First-principles data

Si2H6 adsorbed on bare Rh(111), coverage 1.01 per nm², reacted: split into Si2H2 (on Rh) and 4 × H (on Rh), 4 Si-H bonds opened
functional: r²SCAN+rVV10
shortest adsorbate–surface Si–Rh distance: 2.25 angstrom
shortest adsorbate–surface H–Rh distance: 1.77 angstrom

SiH2I/RhSi(011) (MnP-type, Si-terminated, axes b < a < c)
functional: rev-vdW-DF2
shortest Si-Rh distance (adsorbate Si, surface Rh): 2.31 angstrom
shortest H-Rh distance (adsorbate H, surface Rh): 1.88 angstrom
shortest I-Si distance (adsorbate I, surface Si): 2.77 angstrom
longest Si-H bond length in the adsorbate: 1.61 angstrom
intra-adsorbate Si–I bond length: 2.64 angstrom